Computed values

compound; symmetry; system; theory; result
(110) B20 GaPt surface; -; 10.4 Å thin film; DFT (PBEsol); "average nearest-neighbor distance 2.522 angstrom; extent of the slab's atomic coordinates along the surface normal 9.744 angstrom; closest atom–atom distance 2.489 angstrom"
Li2PbGeS4; I-42m; (100) surface, 6.5 Å film; DFT (r2SCAN); "average nearest-neighbor distance 2.359 angstrom; extent of the slab's atomic coordinates along the surface normal 6.046 angstrom; closest atom–atom distance 2.186 angstrom"
(110) zinc-blende CdO surface; -; 5.5 Å thin film; DFT (PBE); "average nearest-neighbor distance 2.142 angstrom; extent of the slab's atomic coordinates along the surface normal 3.645 angstrom; closest atom–atom distance 2.105 angstrom"
r-BN; R3m, No. 160; two-dimensional crystal, 2-layer; rev-vdW-DF2; "average nearest-neighbor distance 1.451 angstrom; vertical height h between the lowest and highest atoms 3.287 angstrom; mean interlayer distance 3.285 angstrom"